DFT results

With PBEsol at r²SCAN's lattice, we obtain for the N–N complex (N$_{O}$–N$_{O}$) in o-HfO$_{2}$ [Pca2$_{1}$] (charge +1, at a 3-fold site of O, C1 symmetry) a nitrogen–nitrogen bond distance in the defect centre of 1.370 Å.